DFT results

Calculations on nickel incorporated on the gallium sublattice (Ni_{Ga}) in wolframite-type gallium tantalate (P2/c) (12.5% Ni) with r²SCAN yield a cell parameter a of 4.589 Å, a b-axis lattice constant of 5.575 Å, a unit-cell edge length c of 4.973 Å, an average of the 6 shortest interatomic distances from the doping site of 1.996 Å and a per-atom volume change ΔV/V_0 of 0.021 %.
With r²SCAN+rVV10, we obtain for indium incorporated on the thallium sublattice (In_{Tl}) in BaS₂Tl₂ (R3̄m) (1 in 14) a cell parameter a of 4.389 Å, a unit-cell edge length c of 27.59 Å, an average of the 3 shortest interatomic distances from the doping site of 2.815 Å and a per-atom volume change ΔV/V_0 of -0.672 %.
With HSE, we obtain for zincblende boron phosphide (F4̄3m) a cell parameter a of 13.57 Å. As measured, BP (F-43m) has a = 4.54 Å (cubic).
Calculations on NiPtTi₄ (P4/mmm) with r²SCAN yield a cell parameter a of 3.075 Å, a unit-cell edge length c of 9.645 Å, a theoretical density of 8.109 g cm⁻³, a mean nearest-neighbour distance of 2.671 Å and an average distance between Pt and its 8 nearest neighbours of 2.715 Å.